Calculated properties

According to r2SCAN, a Sc_Al⁰ center in AlMnSc (Imma) (36-atom cell, chemical potentials of the pure elements) (remark: doubtful: the cells may be in different spin or electronic states, so their differences needn't come from the stated change) has an E_f of -3.06 eV.

At the WC level, AlPt₂Pd (P4/mmm) (remark: doubtful: it includes the strain energy of another functional's geometry) shows a Pt₃Al–Pd₃Al mixing energy (Pm3̄m endmembers as reference) of -2.325 meV per atom.